Crystal & Theory & Remark & Activation energy from the adsorbed reactant [eV] & Apparent activation energy relative to the gas-phase reactant [eV] \\
\hline
splitting of chemisorbed SiH₂Cl₂ into adsorbed SiH₂Cl and a chlorine adatom on Si-terminated Mo₃Si(110) & optB88-vdW//rev-vdW-DF2 & the same calculation in rev-vdW-DF2 missed its lab check & 0.33 & -1.11 \\